| Crystal | Space group | System | Theory | Remark | Result |
|---|---|---|---|---|---|
| amorphous SiO2 with 4.1 OH per nm² | - | bis(ethylcyclopentadienyl)ruthenium adsorbed on a full inhibitor layer of butyl(dimethylamino)dimethylsilane (bound by SiMe2(nBu)(NMe2) + H* → SiC6H15* + C2H7N; 2.1 per nm²), 1.45 nm² cell, gas at 10 Pa | transition-state theory on ωB97M-V//r2SCAN+rVV10 | not checked against measurements; one patch of a glass that a learned potential made; the slab has a lower form; with estimated vibrations | log10 of the equilibrium fractional coverage by the intact molecule at 250 °C, ignoring reactions -6.9 |
| NH₃ adsorption on OH- and H-covered Ge(100)-2×1, one OH and one H per dimer, all OH on the same side of the row | - | 0.78 intact molecules per nm² | HSE06-D3//r2SCAN+rVV10 | not checked against measurements | adsorption energy, negative when adsorption is favourable -0.67 eV |
| amorphous HfOF2 | - | reaction Hf(CH3)2* + F* + CH4(g) → Hf(CH3)3* + HF(g) at a top Hf atom (originally bonded to 6 F), 1.39 nm² cell | rev-vdW-DF2//r2SCAN+rVV10 | not checked against measurements; one site of one small amorphous model | ΔE_uptake of the ligand 2.43 eV |
| elementary step CHCHCCCH* → CHCHC* + CHC* on NiSi(111) with mixed Ni/Si termination | - | - | r2SCAN+rVV10//rev-vdW-DF2 | the same calculation in rev-vdW-DF2 missed its lab check; no saddle was found on the path | top of the proposed energy profile, referenced to the adsorbed reactant 1.69 eV |
| adlayer of Cp on Si-terminated Mo₃Si(110) | - | slab cell with a surface area of 2.03 nm² | r2SCAN+rVV10//rev-vdW-DF2 | not checked against measurements | adsorbate formation energy averaged over the layer, 3.9 nm⁻², with chemical potentials set by CH₄(g) and H₂(g) 6.26 eV; adsorbate formation energy averaged over the layer, 4.4 nm⁻², with chemical potentials set by CH₄(g) and H₂(g) 6.38 eV; adsorbate formation energy averaged over the layer, 4.9 nm⁻², with chemical potentials set by CH₄(g) and H₂(g) 6.58 eV; adsorbate formation energy averaged over the layer, 5.9 nm⁻², with chemical potentials set by CH₄(g) and H₂(g) 6.82 eV |
| β-phase Si₃N₄ (0001) surface with areal densities of 6.0 NH₂/nm² and 6.0 NH/nm² | - | gain peak (mostly the bend of NH bonded to two Si) in the infrared difference spectrum (after less before, reacting groups only, field normal to the surface, 20 cm-1 line width) of the step N-H* + MoF6 → N-MoF5* + HF, 1.5 nm² per periodic cell | r2SCAN+rVV10 | such values missed their lab check in r2SCAN+rVV10; the product may have lower forms | harmonic vibrational frequency 1193 cm⁻¹ |
| amorphous In-Ga-Zn-O (In:Ga:Zn = 1:1:4) | - | In atom (bonded to 6 O; 3.90 Å from the defect) at an O vacancy holding one H (charge +1; as H on metal; the missing O was bonded to 1 In and 2 Zn; nearest metals Zn at 1.8 Å, In at 2.0 Å, Zn at 3.0 Å, Zn at 3.1 Å and Ga at 3.1 Å) | LAK on r2SCAN geometries | such values missed their lab check, which had only other elements; a learned potential made the glass | ¹¹⁵In nuclear quadrupole coupling constant (C_Q) 138 MHz |
| hcp Ru(10-11) surface with a single Cl adatom per surface supercell | - | termination with d₁₂ = 0.34 Å as cut, surface area per cell 105 Å² | r2SCAN + Boltzmann transport | this method missed its lab check | degree of diffuse electron scattering, 1 - p (0 when purely specular) 0.632; thickness-normalized surface resistivity contribution, Δρ·t per surface, thick film, current-direction average 5.70 μΩ cm nm; resistivity size-effect coefficient per surface, Δρ × t, thick-film limit, transport along [1-210] 5.33 μΩ cm nm; resistivity size-effect coefficient per surface, Δρ × t, thick-film limit, transport along [10-1-2] 6.06 μΩ cm nm; diffuse electron scattering cross section per defect 11.6 Å²; defect-induced increase in the resistivity-thickness product, scaled to a defect density of 1 nm⁻² 1.04 μΩ cm nm |
| Pt | Fm-3m, No. 225 | cleavage along a (111) plane decorated with H interstitials, 3.72 H atoms/nm² (1 per 4 primitive surface cells), charge-neutral supercell, cleaved between atomic layers 2.27 Å apart | PBEsol on rescaled r2SCAN geometries | not checked against measurements | change in unrelaxed cleavage energy per H atom with respect to the pristine crystal -1.01 eV; rigid-block cohesive strength estimated at the separation of maximum traction in r2SCAN 26.0 GPa; relative change in cohesive strength vs. the pure crystal (estimated at the r2SCAN peak-stress separation) -15.2 % |
| 4H-SiC | - | interstitial O atom adjacent to an interstitial F atom (Oᵢ–Fᵢ), 4H polytype, +1 charge state, C site with 4 Si neighbors at 1.88–1.90 Å | r2SCAN meta-GGA | such values missed their lab check | initial-state shift in C 1s core-electron binding energy (ΔCEBE) from its perfect-crystal value, for a single atom 1.0 Å from the defect center 4.26 eV; initial-state shift in Si 2p core-electron binding energy (ΔCEBE) from its perfect-crystal value, for a single atom 1.6 Å from the defect center 1.47 eV; initial-state chemical shift of the Si 2p binding energy with respect to the defect-free host, averaged over 2 atoms located 2.4 Å from the center of the defect 0.33 eV; initial-state chemical shift of the C 1s binding energy with respect to the defect-free host, averaged over 2 atoms located 2.5 Å from the center of the defect 0.29 eV; initial-state shift in Si 2p core-electron binding energy (ΔCEBE) from its perfect-crystal value, for a single atom 2.7 Å from the defect center 1.15 eV; initial-state chemical shift of the C 1s binding energy with respect to the defect-free host, averaged over 3 atoms located 3.0 Å from the center of the defect 0.30 eV |
| CH₂NH₂_ads → CHNH₂_ads + H_ads on silicon-terminated tetragonal MoSi₂(112) | - | - | harmonic transition-state theory on RPBE//rev-vdW-DF2 | - | log10 of the forward rate constant in s⁻¹ at 200 °C -3.8; log10 of the forward rate constant in s⁻¹ at 300 °C -0.9; log10 of the forward rate constant in s⁻¹ at 400 °C 1.1 |
| Cu | Fm-3m, No. 225 | under (110)[1-10] shear, all other stress components relaxed | r2SCAN meta-GGA | - | E_strain at shear strain γ = 15.8% 19.6 meV/atom; E_strain at shear strain γ = 17.5% 22.7 meV/atom |